Computed values

Calculations on the (111) surface of HfP2 [Pnma] with r²SCAN yield an electron work function of 4.31 eV. With r²SCAN, we obtain for SnNb2B [P63/mmc, #194] a volume of 16.4 A^3/atom. Calculations on a (111)-oriented InNi2Lu2 surface [Cmmm, #65] (no spin) with r2SCAN+rVV10 yield a surface energy of 1.55 J/m2. Calculations on NiSmGe [I41md, #109] with PBEsol yield a volume of 19.0 A^3/atom.